Calculated properties

[r2SCAN] HfSiO4 (I41/amd), P on Si's site next to P on Si's site, charge 0, C1 symmetry, atom: the defect's P with the shorter distance to its nearest O, with 4 O as neighbours (remark: the structure may be metastable in r2SCAN): largest principal self-force constant with all other atoms frozen = 75.3 eV/Å², on-site IFC (intermediate axis, other atoms fixed) = 57.2 eV/Å², smallest eigenvalue of the on-site force-constant matrix with all other atoms held fixed = 55.9 eV/Å²
[HSE06] zinc-blende gallium phosphide (F-43m), tin at the phosphorus position (Sn_P), charge +1, spin 1, about C3v symmetry, nucleus: Ga with 3 P at 2.35 Å and 1 Sn at 2.53 Å, 2.53 Å from the atom with the most spin (remark: the ground state is unsure): Voronoi atomic spin population ρ = -0.003 electrons, net s-electron spin within the atom's projector augmented-wave sphere = -0.007 electrons, integrated p spin density inside the atomic PAW sphere = -0.014 electrons, d-orbital spin population in the atom's PAW sphere = 0.011 electrons
[DD-r2SCAN] zinc-blende SiGe, gold at the silicon position (Au_Si), ordered-alloy cell, N↑ − N↓ equivalent to 2 μB with defect charge +1 and 1 μB with defect charge 0 (remark: the spin is unsure; a lower electronic state was found; from an extrapolated curve; such barriers missed their lab check, and real ones can be far lower): classical electron capture barrier at charge +1 from the configuration coordinate diagram = 1.52 eV, ΔE_b for hole capture, q = 0 (classical, from potential energy curves along the configuration coordinate) = 0.02 eV
[r2SCAN with semicore states] amorphous Ga-Zn mixed oxide with a molar Ga-to-Zn ratio of 1:1, O atom (bonded to 4 Zn at 1.91 to 2.03 Å), melt-quench model no. 4, without defects (remark: such values missed their lab check; a learned potential made the glass; the sign means little, as η is near 1): ¹⁷O quadrupole coupling C_Q (eQV_zz/h) = -2.43 MHz
[PBEsol] Mn solute at the CSL-matched Ir(111)‖Ti(0001) interface, Γ = 1/1.02 atoms/nm², 16:13 interface supercell, twisted by 13.9°, Ti lattice strained 2.7% and 2.7% (remark: the same calculation in r2SCAN missed its lab check; an idealized interface, with no sites tried inside the Ti; the interface's composition is only metastable; a lower structure may exist; the conductor would break within itself first): Rice-Wang change in work of separation per solute atom, solute on the Ir fracture surface (negative if embrittling) = 0.15 eV
[HSE06] Al1 As4 In3 (P-43m), bismuth at the arsenic position (Bi_As), atomically ordered alloy: sole stable charge state = 0.00 e
[r2SCAN+rVV10//rev-vdW-DF2] the reaction CH2NCCH* → CHCN* + CH2* on Al/Cu-terminated η2-CuAl(001) (axes b < c < a) (remark: not checked against measurements): Δ_rE for separately adsorbed species = -0.36 eV
[LAK with a full core hole on r2SCAN geometries] amorphous Ga-Zn oxide (Ga:Zn = 1:5), O atom (neighbours Ga at 1.84 Å (which has 4 O), Zn at 1.90 Å (4 O), Zn at 1.98 Å (4 O)), defect-free, quenched sample 2, 1 eV broadening, energy scale calibrated to ZnO's measured peak (remark: not checked against measurements; a learned potential made the glass): maximum cross-section σ_max of the 1st of 3 O K-edge absorption peaks = 0.82 Mb, O K-edge XAS intensity at the top of peak 2 of 3 (as a cross section) = 1.04 Mb, O K-edge XANES peak cross-section (peak 3 of 3) = 0.62 Mb
[HSE06 ΔSCF on r2SCAN geometries] monoclinic hafnia, scandium-tin pair (Sc_Hf–Sn_Hf), charge -1, atom: Sn with 7 O at 2.03 to 2.41 Å, part of the defect (remark: such values missed their lab check, which had only other elements): Sn 3d core-level binding energy shift relative to substitutional Sn on the Hf site in charge state 0 = -0.20 eV
[r2SCAN+rVV10//rev-vdW-DF2] CH2CH2OH(ads) on N(CH3)2-precovered Mo(110) with a N(CH3)2 areal density of 4.5 × 10^14 cm⁻², surface cell area 1.12 nm² (remark: the same calculation in rev-vdW-DF2 missed its lab check on clean surfaces; the layer rearranges into a higher form than its reference, and a lower one may exist): formation energy E_f with respect to gaseous CH4, H2O and H2 = 1.98 eV, change in E_ads with respect to the pristine surface (positive = less strongly bound) = 1.07 eV
[ωB97M(2) with measured sublimation enthalpies] the reaction Co(Me-amd)2(g) + 5/7 Si2H6(g) → Co(s) + 10/7 [CH3][N]1[SiH]2[N]([CH3])[C]12[CH3](g) + 8/7 CH2NH(g) + 8/7 CH4(g), Me-amd: N,N'-dimethylacetamidinate (remark: the same calculation in ωB97M-V missed its lab check): enthalpy of reaction at 298 K = 0.03 eV
[LAK on r2SCAN geometries] amorphous In-Ga oxide (In:Ga = 1:1), O atom (bonded to 3 In; 3.30 Å from the defect) at an O vacancy (charge +2; the missing O was bonded to 2 In and 1 Ga; nearest metals In at 2.3 Å, In at 2.4 Å, Ga at 3.3 Å, In at 3.4 Å and In at 3.6 Å) (remark: such values missed their lab check; a learned potential made the glass): ¹⁷O quadrupole coupling C_Q (eQV_zz/h) = 5.23 MHz